First-principles data

* hydrogen-covered Si0.5Ge0.5 (001) surface with 2×1 periodicity, apart from the reaction site, with in-plane lattice constrained to silicon (ε = −2.0%), reaction Cl* + H* → HCl(g) (recombinative desorption) at neighbouring atoms of two dimers in one row (Si-Cl and Si-H), 2.36 nm² surface cell: transition-state theory on r2SCAN+rVV10 (remark: this method missed its lab check on barriers; a lower path may exist; one random arrangement of the alloy; the products lie above the transition state; the saddle may be that of another motion) log10 of the rate constant in s⁻¹ at 400 °C -9.4, log10 of the rate constant in s⁻¹ at 600 °C -4.1, log10 of the rate constant in s⁻¹ at 800 °C -0.8, log10 of the rate constant in s⁻¹ at 1000 °C 1.5
* alpha-cristobalite SiO2 (101) surface, single silanol coverage 4.9 /nm², reaction O-Zr(C5H5)(NMe2)2* + H2O + H2O → O-Zr(C5H5)(NMe2)(OH)* + HNMe2 + H2O (co-reactant's ligand exchange; following O-H* + ZrCp(NMe2)3 → O-Zr(C5H5)(NMe2)2* + HNMe2; the grafted Zr is bonded to one O of the surface), 1.63 nm² surface cell: transition-state theory on ωB97M-V//r2SCAN+rVV10 (remark: r2SCAN+rVV10 missed its lab check on barriers; a higher saddle may lie on the way; the products lie above the transition state) log10 k (s⁻¹) for barrier crossing from the adsorbed state, 100 °C 5.9, log10 k (s⁻¹) for barrier crossing from the adsorbed state, 200 °C 7.4, log10 k (s⁻¹) for barrier crossing from the adsorbed state, 300 °C 8.4, log10 k (s⁻¹) for barrier crossing from the adsorbed state, 400 °C 9.1
* 2×1-reconstructed Si(100) surface with each dimer atom capped by a single hydrogen atom, reaction Si-H* + SiH4 → Si-SiH3* + H2 (ligand exchange on a hydrogen-ended surface), 1.18 nm² supercell: transition-state theory on r2SCAN+rVV10 (remark: not checked against measurements) log10 k for the surface reaction of the adsorbed reactant (k in s⁻¹, 300 °C) -9.4
* 4H-SiC(0001) with single-bilayer steps and hydrogen passivation everywhere but the reaction site, reaction SiH2Cl* + H* → SiH2* + HCl(g) (elimination from an adsorbed fragment; the group's Cl leaves with the other site's H, and its Si atom bonds to that site) at an atom of a step's edge and a top atom bonded to it (C-SiH2Cl and Si-H), 2.62 nm² surface cell: transition-state theory on rev-vdW-DF2//r2SCAN+rVV10 (remark: not checked against measurements) log₁₀ of the first-order rate constant for crossing the barrier from the start of the path, in s⁻¹, at 1100 °C 4.6, log₁₀ of the first-order rate constant for crossing the barrier from the start of the path, in s⁻¹, at 1350 °C 6.1, log₁₀ of the first-order rate constant for crossing the barrier from the start of the path, in s⁻¹, at 1600 °C 7.2